First-principles data

[r²SCAN] InGaZnO4 (amorphous, quench rate = 3 K/ps), In atom (bonded to 5 O; 2.83 Å from the defect) at an O vacancy with one H 3.4 Å away (charge -1; as H on metal; the missing O was bonded to 2 Ga and 2 Zn; the metals nearest to the vacant site are Zn at 1.3 Å, Zn at 1.6 Å, Ga at 2.3 Å, In at 2.8 Å and Ga at 3.2 Å) (remark: not checked against measurements; a learned potential made the glass; it may ionize in a larger cell; metals trap two of the electrons, and in HSE06 such forms are almost never as stable as charge +1; without the cell's charged background, about 0.2 eV higher per unit of positive charge; with the core hole its sign may differ): initial-state In 1s binding-energy shift (relative to its element's mean in the defect-free film) = 0.10 eV, initial-state In 1s binding-energy shift (relative to the same atom without the defect) = 0.07 eV
[r²SCAN] CdTe (F-43m), in shear on (110) along [001], other stresses relaxed: volume change (at 1.4% shear strain) = 0.0 %, volume change (at 3.5% shear strain) = 0.0 %, volume change (at 7% shear strain) = -0.1 %, volume change (at 10.5% shear strain) = -0.3 %, volume change (at 14% shear strain) = -0.6 %, volume change (at 17.5% shear strain) = -1.0 %